r2SCAN meta-GGA gives calcium- and hafnium-codoped wurtzite GaN, with 4.17% and 4.17% of cation sites occupied, respectively (zero stress, one Ga44Ca2Hf2N48 special quasirandom structure (SQS)) (remark: not checked against measurements) a stiffened longitudinal acoustic velocity along c of 7.52 km/s. GGA-PBEsol gives wurtzite-type AlN containing O at 6.25% of anion sites and charge-balancing cation vacancies at 2.08% of cation sites ((0001)-oriented film, 0% biaxial strain, Al47N45O3 supercell) (remark: not checked against measurements) a stiffened longitudinal acoustic velocity along c of 10.60 km/s. r2SCAN meta-GGA predicts that wurtzite AlN doped with 8.33% La on the cation sites ((0001) film, ε_xx = ε_yy = -1%, single SQS cell (Al44La4N48)) (remark: not checked against measurements) has a stiffened longitudinal acoustic velocity along c of 9.91 km/s. r2SCAN meta-GGA predicts that zinc- and hafnium-codoped wurtzite AlN, with 25% and 25% of cation sites occupied, respectively (zero stress, one Al24Zn12Hf12N48 special quasirandom structure (SQS)) has a stiffened longitudinal acoustic velocity along c of 6.38 km/s. r2SCAN+rVV10 gives wurtzite Al0.67Sc0.33N with B on 2.08% of the cation sites (stress-free, one quasi-random Al31Sc16BN48 cell) a stiffened longitudinal acoustic velocity along c of 8.87 km/s. GGA-PBEsol gives calcium- and silicon-codoped wurtzite GaN, with 4.17% and 4.17% of cation sites occupied, respectively (zero stress, one Ga44Ca2Si2N48 special quasirandom structure (SQS)) (remark: not checked against measurements) a stiffened longitudinal acoustic velocity along c of 7.87 km/s. DFT-LDA predicts that calcium- and titanium-codoped wurtzite GaN, with 16.7% and 16.7% of cation sites occupied, respectively ((0001) film, ε_xx = ε_yy = -2%, single SQS cell (Ga32Ca8Ti8N48)) (remark: not checked against measurements) has a stiffened longitudinal acoustic velocity along c of 7.34 km/s. r2SCAN meta-GGA gives wurtzite GaN with Er on 33.3% of the cation sites (stress-free, one quasi-random Ga32Er16N48 cell) (remark: not checked against measurements) a stiffened longitudinal acoustic velocity along c of 5.77 km/s. GGA-PBEsol predicts that wurtzite ZnO with Mg on 66.7% of the cation sites ((0001) film at -3% biaxial strain, one quasi-random Mg32Zn16O48 cell) (remark: not checked against measurements) has a stiffened longitudinal acoustic velocity along c of 7.95 km/s. GGA-PBEsol predicts that wurtzite ZnO doped with 25% Be on the cation sites ((0001) film, ε_xx = ε_yy = -1%, single SQS cell (Zn36Be12O48)) (remark: not checked against measurements) has a stiffened longitudinal acoustic velocity along c of 6.99 km/s. DFT-LDA predicts that wurtzite Zn0.67Mg0.33O with Ca on 8.33% of the cation sites (stress-free, one quasi-random Zn28Mg16Ca4O48 cell) (remark: not checked against measurements) has a stiffened longitudinal acoustic velocity along c of 6.64 km/s. r2SCAN meta-GGA gives wurtzite Al0.75Sc0.25N with Si on 8.33% of the cation sites and C on 8.33% of the anion sites (stress-free, one quasi-random Al32Sc12Si4C4N44 cell) a stiffened longitudinal acoustic velocity along c of 9.37 km/s. r2SCAN meta-GGA predicts that wurtzite AlN ((0001) film at 0% biaxial strain) (remark: not checked against measurements) has a stiffened longitudinal acoustic velocity along c of 11.20 km/s. HSE06 hybrid DFT predicts that zinc- and silicon-codoped wurtzite GaN, with 16.7% and 16.7% of cation sites occupied, respectively (zero stress, one Ga32Zn8Si8N48 special quasirandom structure (SQS)) (remark: not checked against measurements) has a stiffened longitudinal acoustic velocity along c of 8.32 km/s. GGA-PBEsol predicts that wurtzite GaN doped with 16.7% B on the cation sites ((0001) film, ε_xx = ε_yy = +2%, single SQS cell (Ga40B8N48)) (remark: not checked against measurements) has a stiffened longitudinal acoustic velocity along c of 8.29 km/s. r2SCAN meta-GGA gives magnesium- and hafnium-codoped wurtzite AlN, with 8.33% and 8.33% of cation sites occupied, respectively ((0001) film, ε_xx = ε_yy = -1%, single SQS cell (Al40Mg4Hf4N48)) (remark: not checked against measurements) a stiffened longitudinal acoustic velocity along c of 9.37 km/s. GGA-PBEsol gives calcium- and zirconium-codoped wurtzite GaN, with 8.33% and 8.33% of cation sites occupied, respectively ((0001) film, ε_xx = ε_yy = -2%, single SQS cell (Ga40Ca4Zr4N48)) (remark: not checked against measurements) a stiffened longitudinal acoustic velocity along c of 7.41 km/s. GGA-PBEsol gives wurtzite ZnO with Ca on 25% of the cation sites ((0001) film at +1% biaxial strain, one quasi-random Zn36Ca12O48 cell) (remark: not checked against measurements) a stiffened longitudinal acoustic velocity along c of 5.73 km/s. r2SCAN+rVV10 gives wurtzite Al0.75Sc0.25N with La on 8.33% of the cation sites ((0001) film at -2% biaxial strain, one quasi-random Al32Sc12La4N48 cell) (remark: not checked against measurements) a stiffened longitudinal acoustic velocity along c of 8.65 km/s. r2SCAN meta-GGA predicts that lithium- and boron-codoped wurtzite ZnO, with 16.7% and 16.7% of cation sites occupied, respectively (zero stress, one Zn32Li8B8O48 special quasirandom structure (SQS)) (remark: not checked against measurements) has a stiffened longitudinal acoustic velocity along c of 5.89 km/s. r2SCAN+rVV10 predicts that Ca,O-codoped wurtzite AlN with 8.33% of the cation sites occupied by Ca and 8.33% of the anion sites by O (zero stress, one Al44Ca4N44O4 special quasirandom structure (SQS)) has a stiffened longitudinal acoustic velocity along c of 10.39 km/s. r2SCAN meta-GGA gives zinc- and silicon-codoped wurtzite AlN, with 16.7% and 16.7% of cation sites occupied, respectively ((0001) film, ε_xx = ε_yy = -1%, single SQS cell (Al32Zn8Si8N48)) (remark: not checked against measurements) a stiffened longitudinal acoustic velocity along c of 10.50 km/s. r2SCAN meta-GGA gives wurtzite AlN doped with 33.3% Sc on the cation sites (zero stress, one Al32Sc16N48 special quasirandom structure (SQS)) a stiffened longitudinal acoustic velocity along c of 8.85 km/s. DFT-LDA gives magnesium- and zirconium-codoped wurtzite AlN, with 8.33% and 8.33% of cation sites occupied, respectively ((0001) film, ε_xx = ε_yy = -3%, single SQS cell (Al40Mg4Zr4N48)) (remark: not checked against measurements) a stiffened longitudinal acoustic velocity along c of 10.32 km/s.